* AgFe₂SbTe₄ (space group Aem2): DFT-PBEsol electronic density of states near the Fermi level (within about 0.4 eV) 0.786 states/eV per atom, spin polarization ratio near the Fermi energy 3.61 %, largest single-site spin moment (m_max) 2.681 μB
* Ni₅Al₆ (space group Immm), +2% (001) biaxial strain, out-of-plane dimension fixed: DFT-r2SCAN electronic density of states near the Fermi level (within about 0.4 eV) 0.397 states/eV per atom, total energy per atom referenced to zero strain 11.22 meV atom⁻¹, average in-plane stress (tensile positive) 6.974 GPa
* Zr₂PdAuGa₂ (space group P3̄m1), P3̄m1 ordered phase, 25% dissimilar pairs: DFT-HSE06 electronic density of states near the Fermi level (within about 0.4 eV) 0.422 states/eV per atom
* LaIn₂ (space group Cmmm), constrained to the CeIn₂ lattice: DFT-PBEsol (remark: doubtful) electronic density of states near the Fermi level (within about 0.4 eV) 0.632 states/eV per atom
* CuInSbTe₄ (space group Imma): LDA+U electronic density of states near the Fermi level (within about 0.4 eV) 0.587 states/eV per atom
* RhSn4 (space group P3121), -1% biaxial strain in the (11-20) plane: DFT-PBEsol electronic density of states near the Fermi level (within about 0.4 eV) 0.329 states/eV per atom, total energy per atom referenced to zero strain 2.051 meV atom⁻¹, average in-plane stress (tensile positive) -1.437 GPa
* CdGd3O (space group R-3m): DFT-r2SCAN electronic density of states near the Fermi level (within about 0.4 eV) 0.654 states/eV per atom, Hill shear modulus 46.59 GPa, aggregate Young's modulus Y (VRH) 116.6 GPa, elastic stiffness coefficient c11 138.2 GPa, elastic stiffness coefficient c12 48.72 GPa, elastic stiffness coefficient c13 48.25 GPa
* Mg₂HgO₃ (space group P2/m): r2SCAN-L electronic density of states near the Fermi level (within about 0.4 eV) 0.127 states/eV per atom
* Ti₃Au₃Zn₃Al₂Ga (space group P1̄), P1̄ ordered phase, 44% dissimilar pairs: DFT-r2SCAN electronic density of states near the Fermi level (within about 0.4 eV) 0.548 states/eV per atom, energy relative to the P1̄ ordering with 67% unlike pairs -1.789 meV atom⁻¹
* HfVNi₄ (space group Pmmn): DFT-HSE06 electronic density of states near the Fermi level (within about 0.4 eV) 0.357 states/eV per atom
* IrCo₃Ni (space group Imm2), ε_biax = -1% in the (010) plane: DFT-HSE06 electronic density of states near the Fermi level (within about 0.4 eV) 0.416 states/eV per atom, largest single-site spin moment (m_max) 2.176 μB
* Nb₃Cr₈Zn (space group P3m1): DFT-HSE06 electronic density of states near the Fermi level (within about 0.4 eV) 0.568 states/eV per atom
* Ga3B4N4P3 (space group R3m), at 4.5 GPa: SCAN+rVV10 electronic density of states near the Fermi level (within about 0.4 eV) 0.092 states/eV per atom
* Ta₂Sn₃S₃Se₇ (space group P3m1): TPSS electronic density of states near the Fermi level (within about 0.4 eV) 0.293 states/eV per atom
* Nb₃Ru₅Ni₄ (space group Pmmm), ε_biax = -1% in the (100) plane: HISS electronic density of states near the Fermi level (within about 0.4 eV) 0.431 states/eV per atom, total energy per atom referenced to zero strain 3.860 meV atom⁻¹, average in-plane stress (tensile positive) -4.755 GPa
* Cs₂CrClBr₅ (space group I4mm), (001)-layered antiferromagnetic order: DFT-r2SCAN electronic density of states near the Fermi level (within about 0.4 eV) 1.063 states/eV per atom, largest single-site spin moment (m_max) 2.836 μB, E − E(FM start) -0.68 meV per Cr atom
* Ni6Au2SnPb11 (space group Pm): HSE12 electronic density of states near the Fermi level (within about 0.4 eV) 0.347 states/eV per atom
* In3AsSb2 (space group P-3m1), P3m1 order with 17% unlike pairs: DFT (LDA) (remark: doubtful: a label or description may not fit the structure that was computed) electronic density of states near the Fermi level (within about 0.4 eV) 0.552 states/eV per atom
* FeCoSi (space group Pnma), ε_biax = +2.4% in the (010) plane: N12 electronic density of states near the Fermi level (within about 0.4 eV) 1.184 states/eV per atom, spin polarization ratio near the Fermi energy -32.04 %, largest single-site spin moment (m_max) 1.516 μB
* Au7Cu2In2 (space group Immm), +3% biaxial strain in the (001) plane: SOGGA electronic density of states near the Fermi level (within about 0.4 eV) 0.325 states/eV per atom
* ordered Hf₀.₅Zr₀.₅SeTe (space group P3̄m1), ε_biax = -0.5% in the (0001) plane: vdW-DF-cx electronic density of states near the Fermi level (within about 0.4 eV) 0.244 states/eV per atom
* Li₅MnPt₆ (space group Immm), constrained to the Mg₅MnPt₆ lattice: r2SCAN+rVV10 electronic density of states near the Fermi level (within about 0.4 eV) 0.463 states/eV per atom, spin polarization ratio near the Fermi energy 14.02 %, largest single-site spin moment (m_max) 4.100 μB
* Ti₂SnMoS₈ (space group Pmm2): DFT (LDA) electronic density of states near the Fermi level (within about 0.4 eV) 0.571 states/eV per atom
* Mg3TaO4 (space group Cmmm): DFT-r2SCAN electronic density of states near the Fermi level (within about 0.4 eV) 0.302 states/eV per atom
* W5Si3 (space group I4/mcm), at 12 GPa: DFT-PBEsol electronic density of states near the Fermi level (within about 0.4 eV) 0.533 states/eV per atom
* Hf4TaSe8Te2 (space group P3m1): rev-vdW-DF2 electronic density of states near the Fermi level (within about 0.4 eV) 0.296 states/eV per atom
* V₃CoGaTe₈ (space group R3m): vdW-DF-C09 (remark: doubtful: the cell's symmetry or starting geometry may have kept it from a lower structure) electronic density of states near the Fermi level (within about 0.4 eV) 0.517 states/eV per atom, spin polarization ratio near the Fermi energy 26.37 %, largest single-site spin moment (m_max) 1.483 μB
* NbB2 (space group P63/mmc), on the lattice of WB2: SCAN electronic density of states near the Fermi level (within about 0.4 eV) 0.117 states/eV per atom
* orthorhombic URe₂, ε_biax = +3% in the (001) plane: HSE12s electronic density of states near the Fermi level (within about 0.4 eV) 0.810 states/eV per atom
* RuCo2IrRh2Al6 (space group Fmm2): DFT-r2SCAN electronic density of states near the Fermi level (within about 0.4 eV) 0.203 states/eV per atom, energy relative to the Pmm2 ordering with 33% unlike pairs -7.882 meV atom⁻¹
* Sr₅Ga₅Pb (space group P6̄m2): vdW-DF electronic density of states near the Fermi level (within about 0.4 eV) 0.374 states/eV per atom
* In₄HgTe₃ (space group P2/c): DFT (LDA) electronic density of states near the Fermi level (within about 0.4 eV) 0.368 states/eV per atom